DFT results

GeS₂ (I4̄2d), Cl_{S}, under the most favorable growth conditions for the defect
functional: r²SCAN with HSE06 band edges
ΔHf (EF = E_VBM + Eg/2): 1.10 eV

Ca-Al compound Ca₁₃Al₁₄ (C2/m), V_{Ca} (q = 0), under Ca-rich growth conditions, 2a site at x = 0, y = 0, z = 0
functional: r²SCAN
formation energy: 1.06 eV